{"compound": "SrLiCs2Cl5", "space_group": "Cmc21", "method": "r2SCAN+rVV10 shifted to the HSE06 gap", "static index of refraction (electronic only)": 1.61, "ε∞": 2.60, "RI at 589 nm": 1.63, "zero-frequency electronic birefringence Δn(0)": 0.015, "refractive-index anisotropy at 589 nm": 0.015, "Abbe no.": 50}